Computed values

Ti3AlCrN5 [Cm] by DFT (r2SCAN) -> mean bond length at the Cr site for 6-fold coordination 2.082 angstrom, mean bond length at the Al site for 6-fold coordination 2.033 angstrom